Calculated properties

Y10Mg11In12O44 (space group P1); DFT (r2SCAN); volume 13.4 Å³/atom
Cu2Ga (space group I4/mmm); DFT (r2SCAN); ΔHf -0.07 eV per atom
ZrCuGeAs (space group P4/nmm); DFT (r2SCAN); volume 16.6 Å³/atom
CsPd3Te2 (space group R-3m); r²SCAN+rVV10; ΔHf -0.04 eV per atom
LiTiPtAl (space group F-43m); r²SCAN+rVV10; ΔHf -0.90 eV per atom
GdBi2AuO6 (space group P2/m); DFT (r2SCAN); ΔHf -1.67 eV per atom
TmPdAl (space group Pnma); DFT (r2SCAN); ρ_calc 8.78 g/cc; E_hull (compound itself excluded from the hull) -50 meV per atom; N(EF) 0.39 per eV per atom
LuAlO3 (space group P63/mmc); DFT (r2SCAN); r2SCAN electronic dielectric constant 3.59